DFT results

trigonal Cs₂Zr(PO₄)₂ (P3̄m1) by r2SCAN → ΔE_f -2.82 eV atom⁻¹
RaTe (Fm-3m), no spin by r2SCAN → ΔE_f -2.01 eV atom⁻¹
cubic ordered Sr₀.₅Ca₀.₅O₃ (Pm3̄) by PBE → ΔE_f -1.38 eV atom⁻¹
tetragonal Zn₂GeS₄ (I4̄) by PBE → ΔE_f -0.59 eV atom⁻¹
TlCuO (I4/mmm), no spin by HSE06 → ΔE_f -0.47 eV atom⁻¹
tetragonal CdTl₂SnPo₄ (I4̄2m) by r²SCAN+rVV10 → ΔE_f -0.25 eV atom⁻¹
K2Ti2Sb2O (I4/mmm) by r2SCAN → ΔE_f -1.23 eV atom⁻¹
rhombohedral Rh₂Pt₇B (R3m) by PBE → ΔE_f -0.09 eV atom⁻¹
Rb4GeSe4 (P42/nmc) by PBE → ΔE_f -1.00 eV atom⁻¹
B3 magnesium oxide by r2SCAN → ΔE_f -2.82 eV atom⁻¹ [experiment: MgO (Fm-3m): formation enthalpy -601.6 kJ/mol]
monoclinic KMnSbF₆ (C2/m) by r²SCAN+rVV10 → ΔE_f -2.76 eV atom⁻¹
monoclinic MgTi₂N₂Cl₄ (C2/m) by r²SCAN+rVV10 → ΔE_f -1.81 eV atom⁻¹
BaSrZrTiO6 (F-43m) by HSE06 → ΔE_f -3.32 eV atom⁻¹
V4Cr2C3H3 (C2/m), no spin by r2SCAN → ΔE_f -0.30 eV atom⁻¹
Na2ZnSn (P1) by r2SCAN → ΔE_f -0.11 eV atom⁻¹
RbOsCl6 (P4/nmm) by r²SCAN+rVV10 → ΔE_f -1.15 eV atom⁻¹
hexagonal K₂SrPb (P6₃/mmc) by r²SCAN+rVV10 → ΔE_f -0.31 eV atom⁻¹
rhombohedral ordered Ge₀.₅Si₀.₅P (R3m) by r2SCAN → ΔE_f -0.08 eV atom⁻¹
tetragonal CsPb₂Br₅ (I4/mcm) by r²SCAN+rVV10 → ΔE_f -1.34 eV atom⁻¹
trigonal NaI₇O₁₈ (P3) by r²SCAN+rVV10 → ΔE_f -0.40 eV atom⁻¹
orthorhombic BiFeO₄ (P2₁2₁2) by r²SCAN+U → ΔE_f -1.26 eV atom⁻¹
cubic Cs₂KBiCl₆ (Fm3̄m) by r²SCAN+rVV10 → ΔE_f -1.94 eV atom⁻¹
monoclinic RbSbCl₂F₂ (P2/c) by r²SCAN+rVV10 → ΔE_f -2.14 eV atom⁻¹
orthorhombic CsPdGaSe₃ (Cmcm) by r²SCAN+rVV10 → ΔE_f -0.78 eV atom⁻¹
vanadium dioxide(M1) by r²SCANh → ΔE_f -2.70 eV atom⁻¹ [experiment: formation enthalpy -342 kcal/mol for V2O4, or -2.47 eV/atom (298 K)]
K4CrS4 (P-421c) by PBE → ΔE_f -1.02 eV atom⁻¹
tetragonal BaNi₂As₄ (I4/mmm) by r2SCAN → ΔE_f -0.54 eV atom⁻¹
monoclinic Ir₂AsPS₂ (P2₁) by r2SCAN → ΔE_f -0.78 eV atom⁻¹
rhombohedral Hg₃AlF₆ (R3̄m) by r2SCAN → ΔE_f -2.24 eV atom⁻¹
rhombohedral W₆Co₆Si (R3̄m) by r2SCAN → ΔE_f -0.06 eV atom⁻¹
Mn3FeSe5 (P1) by HSE06 → ΔE_f -0.72 eV atom⁻¹
BiMgO2I (P4mm) by r²SCAN+rVV10 → ΔE_f -1.77 eV atom⁻¹